Calculated properties

formula, symmetry, theory, result
Ca6ZrO8, "Fm-3m, cubic", DFT-r2SCAN, "r2SCAN full-QHA average linear CTE at 300 K 11.8 ppm/K; absolute ratio of negative- to positive-Grüneisen mode contributions to thermal expansion at 300 K, calculated with r²SCAN 0.00 %"
GaSn2Bi, "I-42d, tetragonal", r2SCAN+rVV10, "r2SCAN full-QHA average linear CTE at 300 K 6.2 ppm/K; absolute ratio of negative- to positive-Grüneisen mode contributions to thermal expansion at 300 K, calculated with r²SCAN 29 %"
Sc4AlN3, "P6_3/mmc, hexagonal", DFT-r2SCAN, "r2SCAN full-QHA average linear CTE at 300 K 8.7 ppm/K; absolute ratio of negative- to positive-Grüneisen mode contributions to thermal expansion at 300 K, calculated with r²SCAN 0.00 %"
ScAlGe, "Cmcm, orthorhombic", DFT-r2SCAN, "r2SCAN full-QHA average linear CTE at 300 K 13.1 ppm/K; absolute ratio of negative- to positive-Grüneisen mode contributions to thermal expansion at 300 K, calculated with r²SCAN 0.00 %; lowest principal thermal expansivity at 300 K from r²SCAN 12.2 ppm/K; maximum coefficient of linear thermal expansion in any direction at 300 K (r2SCAN) 12.6 ppm/K"